1. ordered Ga0.5Al0.5Sb in C2/m, under biaxial strain of -2% in the (001) plane: DFT (r2SCAN) mean in-plane normal stress in the tension-positive convention -1.906 GPa
2. MnZn6 in Cmmm: PET-OMat-S (machine-learned potential) Debye temperature from elastic wave velocities 322.5 K
3. ordered WS0.25Se1.75 in P3m1, under biaxial strain of +0.8% in the (0001) plane: rev-vdW-DF2 cell volume per atom 20.5 A^3/atom
4. Fe6GaSn in P-6m2, pressurized to 2.5 GPa: DFT (PBE) lattice parameter along the a axis 5.286 Å, unit-cell parameter c 4.251 Å, ρ 8.450 g/cm3, average nearest-neighbor distance ⟨d_NN⟩ 2.525 Å, shortest Fe–neighbor distance in the first coordination shell 2.441 Å, distance from iron to the furthest atom in its first coordination sphere 2.845 Å